First-principles data

Ta$_2$Cr$_2$O$_{11}$ in R$\bar{3}$m, freestanding sheet, 1 layer thick | N12-SX | ionization energy: 9.46 eV
Al$_2$B$_4$N$_5$P in R3, freestanding sheet, 1 layer thick | r2SCAN (remark: doubtful) | ionization energy: 5.54 eV